Calculated properties

clean β-Si3N4(0001) surface, N atom (bonded to 2 H and N) of intact adsorbed N2H4, coverage = 0.67/nm2
functional: r2SCAN ΔSCF on r2SCAN+rVV10 geometries
remark: its lab check passed, but had no case like this; the surface is metastable, as it has a lower form
N 1s binding energy (referenced to the vacuum level of the adsorbate-free surface, calibrated to one measured line): 406.35 eV
N 1s CLS relative to the substrate component: 3.72 eV
initial-state contribution to the N 1s core-level shift relative to the substrate peak: 2.21 eV
final-state component of the N 1s CLS (referenced to the substrate line): 1.51 eV

amorphous HfO2 with 6.7 OH groups/nm², N atom (in C6H18N3Zr; bonded to 2 C and Zr; one of 3 alike) of the adsorbed product of the step O-H* + Zr(NMe2)4 → O-Zr(NMe2)3* + HNMe2, coverage = 0.84/nm2
functional: r2SCAN ΔSCF on r2SCAN+rVV10 geometries
remark: its lab check passed, but had no case like this; one small patch, and a learned potential made the glass; the product may have lower forms
N 1s binding energy (referenced to the vacuum level of the adsorbate-free surface, calibrated to one measured line): 401.83 eV

pristine iridium (111) substrate, N atom (bonded to 2 C and Ta, and to Ir of the surface; one of 2 alike) of intact adsorbed Ta(NtBu)(NEt2)3, coverage = 0.63/nm2
functional: r2SCAN ΔSCF on r2SCAN+rVV10 geometries
remark: its lab check passed, but had no case like this
N 1s binding energy (referenced to the Fermi level, calibrated to one measured line): 397.99 eV

bare, unpassivated (-111) surface of the monoclinic polymorph of ZrO2, N atom (bonded to 2 C and Sn; one of 2 alike) of intact adsorbed Sn(NMe2)4, coverage = 0.75/nm2
functional: PBEsol ΔSCF on r2SCAN+rVV10 geometries
remark: its lab check passed, but had no case like this
N 1s binding energy (referenced to the vacuum level of the adsorbate-free surface, calibrated to one measured line): 402.51 eV

bare TiN(100), surface N atom (bonded to 5 Ti, and to Al of the adsorbate; level with the adsorbate-free surface's top heavy atom) beside the adsorbed product of the step AlCl3 → AlCl2* + Cl*, coverage 0.86 per nm²
functional: r2SCAN ΔSCF on r2SCAN+rVV10 geometries
remark: its lab check passed, but had no case like this; the product may have lower forms
N 1s binding energy (referenced to the Fermi level, calibrated to one measured line): 397.01 eV
N 1s CLS relative to the substrate component: -0.21 eV
initial-state contribution to the N 1s core-level shift relative to the substrate peak: -0.21 eV
final-state component of the N 1s CLS (referenced to the substrate line): 0.00 eV